With PBEsol, we obtain for V substituting for Mo in Ta3W3Mo (space group R3m) (1 in 4) a density of states within about 0.4 eV of the Fermi level of 0.632 states/eV per atom. With OFR2, we obtain for CrRu3 (space group P-6m2) a density of states within about 0.2 eV of the Fermi level of 0.983 states/eV per atom and a mean Fermi velocity of 4.342 10⁵ m/s. With HSE03, we obtain for a (110)-oriented surface of TiIrCoAl intermetallic (space group P4mm) (slab thickness = 6.4 Å) a theoretical band gap of 0.00 eV. Calculations on As substituting for Te (next to 2 Ti and 1 Zr) in ZrTiSe3Te (space group Pm) (1 in 4) with rVV10 yield a substitution energy of 0.85 eV. Calculations on neutral antisite Ti on the Hf sublattice in ordered Hf0.5Ti0.5Rh3 (space group P4/mmm) (32 atoms per supercell) with r2SCAN yield a mean outward shift of the defect site's first shell of neighbours of -0.040 Å and a largest shift of a host atom of 0.042 Å. With PBEsol, we obtain for Cu on the Pt site in Ir3Pt intermetallic (space group I4/mmm) (1 of 8 replaced) a substitution energy of 0.23 eV. Calculations on Cl substituting for O (site 3 of 3) in Ru2O5 (space group C2/c) (1 in 20) with r²SCAN+D3(BJ) yield a density of states within about 0.4 eV of the Fermi level of 0.618 states/eV per atom. With PBEsol, we obtain for a (001)-oriented surface of RhGa4 intermetallic (space group P-42_1c) (slab thickness = 9.7 Å) a work function of 4.42 eV. Calculations on a neutral Hf-on-Sc antisite in ScHfN (space group P3m1) (27-atom cell) with r²SCAN-L yield a density of states within about 0.4 eV of the Fermi level of 0.700 states/eV per atom. Calculations on Pd2Au2Cu (space group C2/m) with PBEsol yield a shear modulus (Hill average) of 45.90 GPa, a Young's modulus (Hill average) of 127.2 GPa and a Poisson's ratio (Hill average) of 0.385. With B3LYP, we obtain for BaSrTi2O6 (space group Imm2) a theoretical band gap of 3.77 eV. Experiment gives Ba0.5Sr0.5TiO3 (alloy, Pm-3m) an optical gap of 3.05 eV (film, spin-coated at 5500 rpm on Si(100), annealed 850 C, reflectance Tauc plot). Calculations on A15 W3Si with WC yield a volume of 14.9 Å³/atom. Calculations on RbTlCdSe2 (space group C2/m) with PBEsol (remark: without LO-TO splitting) yield a top optical phonon of 170 cm-1. With r2SCAN, we obtain for Ni substituting for Au (12-fold site) in Au6Ag (space group P4/mmm) (1 in 24) a lattice constant a of 4.015 Å, a lattice constant c of 8.059 Å, a mean distance from the doped site to its 12 nearest neighbours of 2.831 Å and a change in volume per atom of -1.323 %. Calculations on Ge1 O8 Si1 Ta1 Y1 (space group I-4m2) with LDA (remark: doubtful: it includes the strain energy of another functional's geometry) yield an energy of mixing from YSi2TaO8 and YGe2TaO8 in the I-4m2 structure of 11.04 meV/atom. Calculations on Mg1 P2 Pt7 Sb2 (space group C2/m) with MS-PBEl yield a density of states within about 0.4 eV of the Fermi level of 0.380 states/eV per atom.